1. bare Mo(110), surface Mo atom (bonded to 10 Mo, and to C and Ru of the adsorbate; 0.1 Å above the adsorbate-free surface's top heavy atom; one of 2 alike) beside the adsorbed product of the step Ru(dmbd)(CO)3 → Ru(dmbd)(CO)2* + CO* (dmbd = 2,3-dimethylbutadiene), coverage 0.89 per nm²: RPBE ΔSCF on r2SCAN+rVV10 geometries (remark: its lab check passed, but had no case like this; the product may have lower forms) core-level Mo 3d5/2 binding energy (from the Fermi level, calibrated to one measured line) 227.87 eV, core-level Mo 3d5/2 binding-energy shift (relative to the substrate's own line) -0.03 eV
2. α-cristobalite SiO2 (101) with silanol number α_OH = 4.9 nm⁻² (single silanols), Mo atom (in Cl2H2MoO2; bonded to 2 O and 2 Cl, and to O of the surface) of the adsorbed product of the step O-MoCl3(OH)* + H2O → O-MoCl2(OH)2* + HCl (earlier: MoCl5 binds at O-H and loses Cl as HCl, then H2O replaces the grafted group's Cl with OH, releasing HCl), coverage = 0.61/nm2: HSE06 ΔSCF on r2SCAN+rVV10 geometries (remark: its lab check passed, but had no case like this; its calibration, in a metal, may not carry over; the product may have lower forms; about the mean of a spin-split line; functionals disagree widely; less sure for a transition metal in a compound) core-level Mo 3d5/2 binding energy (from the vacuum level of the adsorbate-free surface, calibrated to one measured line) 239.28 eV